Simulation summary

r2SCAN meta-GGA predicts that ZrMn2FeRh4Ga2 in C2/m has a B0 of 171 GPa.
r2SCAN meta-GGA gives CuZn2O3 in No. 44 a calculated density of 6.62 g/cc, an E_compound − E_competing phases of 143 meV/atom and an energy of cohesion of 3.76 eV per atom.